Calculated properties

We ran r2SCAN+rVV10 on the reaction Zn-O + H2O → Zn-OH + H-O of one molecule with one Zn-O bond in amorphous Zn2SiO4 (at one 1.93 Å bond picked for a low transition state, with the attacked Zn bonded to 4 O, and the leaving O to 1 Si and 2 Zn at angles of 107° and 117° to the bond, before the molecule comes) (remark: a learned potential made the glass) and found that its q_Bader(attacked Zn) is 1.31 e and its q_Bader(leaving O) is -1.47 e. We ran r2SCAN+rVV10 on the reaction Zn-O + HF → Zn-F + H-O of one molecule with one Zn-O bond in amorphous InGaZnO4 (at one 1.99 Å bond picked as typical, with the attacked Zn bonded to 4 O, and the leaving O to 3 Zn and 1 In at angles of 107°, 108° and 126° to the bond, before the molecule comes) (remark: a learned potential made the glass) and found that its q_Bader(attacked Zn) is 1.29 e and its q_Bader(leaving O) is -1.28 e.